DFT results

According to MACE-MPA-0 (machine-learned potential), MgCoAl4O8 (space group F-43m) has an atomic volume of 9.7 Å3/atom. According to LDA, Mn4CoPtNi4 (space group P4/m) (+3% biaxial strain in the (001) plane) (remark: not the ground state) has a calculated band gap Eg of 0.00 eV. According to GFN1-xTB (tight binding), SbB4N5 (space group I-4) has an atomic volume of 7.4 Å3/atom. According to PBEsol, NbRuFeIn (space group F-43m) has an atomic volume of 14.9 Å3/atom. According to PET-OMat-S+D3(BJ) (machine-learned potential), SrAg2GeS4 (space group Pmn2_1) (+1.5% biaxial strain in the (100) plane) (remark: doubtful: it relaxed to a cell whose proportions differ from the given one's by over 8%) has an atomic volume of 23.6 Å3/atom. According to r²SCAN+rVV10, BaCdO2 (space group P4/mmm) has a density of states within about 0.2 eV of the Fermi energy of 0.156 states/eV per atom and a mean carrier speed at the Fermi energy of 2.563 10⁵ m/s. At the HSE06 level, Zr6RuTeSe (space group P-6) shows a density of states within about 0.2 eV of the Fermi energy of 0.505 states/eV per atom. According to evGW0@PBEsol, Na2H4InO4Br (space group P4/nmm) has a calculated direct gap Eg,dir of 6.148 eV.